Calculated properties

crystal	space group	system	functional	remark	result
(100) Cu2 S3 Zr1 surface	#12	thickness t = 9.1 Å	WC	doubtful: it includes the strain energy of another functional's geometry	γ$_{surf}$ 0.42 J m⁻²
Mg6S5Se	C2/m	P substituting for S (site 2 of 3), 1 in 20	r²SCAN	-	net μ$_{spin}$ per cell 1 Bohr magnetons; highest spin moment of any atom 0.452 Bohr magnetons
(110) Al1 O4 W1 surface	#12	thickness t = 14.5 Å	HSE	-	ionization potential (IP) 6.12 eV
Ga1 O8 Ru1 Sr4	#65	neutral gallium self-interstitial (Ga$_\text{i}$), 28-atom host supercell	GGA-PBEsol	not the ground state	net μ$_{spin}$ per cell 3 Bohr magnetons; highest spin moment of any atom 0.864 Bohr magnetons